DFT results

compound & case & theory & remark & defect level (+2/+1) above E$_{V}$ of silicon [eV] \\
\hline
near-interface P–H complex (P on the Si site) in SiO$_{2}$/Si(001) & 3.7 Å deep in Si, measured from interface 1 & TASK & one site in one model; a metastable level in HSE06; its depth differs with its charge; the same calculation in HSE06 missed its lab check & 0.02 \\